DFT results

Within transition-state theory on ωB97M-V//r²SCAN+rVV10, ZrCl4 adsorbed on a full inhibitor layer of aniline (bound by aniline + OH* → C6H6N* + H2O; 4.2 per nm²) on amorphous HfO2 with 6.7 OH per 100 Å² of surface (1.19 nm² surface unit cell, gas-phase pressure of 10 Pa) (remark: not checked against measurements; one patch of a glass that a learned potential made; with estimated vibrations) is found to have a log10 of the equilibrium fractional coverage by the intact molecule, ignoring reactions (250 °C) of -7.6.

Trimethylgallium adsorbed on a full inhibitor layer of (dimethylamino)trimethylsilane (bound by SiMe3(NMe2) + H* → SiC3H9* + C2H7N; 2.8 per nm²) on amorphous SiO2 with 4.1 OH per 100 Å² of surface (1.45 nm² surface unit cell, gas-phase pressure of 10 Pa) was studied in transition-state theory on rev-vdW-DF2//r²SCAN+rVV10 (remark: not checked against measurements; one patch of a glass that a learned potential made; the slab has a lower form; with estimated vibrations), where its log10 of the equilibrium fractional coverage by the intact molecule, ignoring reactions (250 °C) equals -9.0.

Si2Cl6 adsorbed on a full inhibitor layer of butanethiol (bound by BuSH → C4H9S* + ½ H2; 5.6 per nm²), less one molecule per cell, on pristine TiN(100) (1.78 nm² surface unit cell, gas-phase pressure of 10 Pa) was studied in transition-state theory on r²SCAN+rVV10 (remark: not checked against measurements; the reference layer relaxed to a lower form; with estimated vibrations), where its log10 of the equilibrium fractional coverage by the intact molecule, ignoring reactions (400 °C) equals -10.6.

Tricarbonyl(trimethylenemethane)ruthenium adsorbed on a full inhibitor layer of octylphosphonic acid (bound by OctPO3H2 → PC8H18O3* + ½ H2; 5.7 per nm²), less one molecule per cell, on clean Ru(0001) (1.57 nm² surface unit cell, gas-phase pressure of 10 Pa) was studied in transition-state theory on optB88-vdW//r²SCAN+rVV10 (remark: not checked against measurements; the reference layer relaxed to a lower form; with estimated vibrations), where its log10 of the equilibrium fractional coverage by the intact molecule, ignoring reactions (250 °C) equals -6.4.